Simulation summary

At the ωB97M(2)//PBE0-D3(BJ) level, the gas-phase reaction Pd(allyl)(hfac) → Pd(allyl) + hfac (hfac: hexafluoroacetylacetonato) (remark: not checked against measurements) shows a BDE_298 of 438.6 kJ/mol.
According to CCSD(T)//PBE0-D3(BJ), the gas-phase reaction SiCl3(NHMe) → SiCl3 + NHMe (remark: not checked against measurements) has a BDE_298 of 435.9 kJ/mol.